Simulation summary

Calculations on the dissociation of adsorbed CHCHCHCHCC into adsorbed CCHCHCHCC and H on Mo/N-terminated β-Mo2N(001) with harmonic transition-state theory on r²SCAN+rVV10//rev-vdW-DF2 (remark: the same calculation in rev-vdW-DF2 missed its lab check on barriers) yield a log10 k_f(200 °C) in s⁻¹ of 7.4, a log10 k_f(300 °C) in s⁻¹ of 8.5, a log10 k_f(400 °C) in s⁻¹ of 9.3 and a log10 of the backward rate constant in site⁻¹ s⁻¹ at 300 °C and unit coverages of 5.8.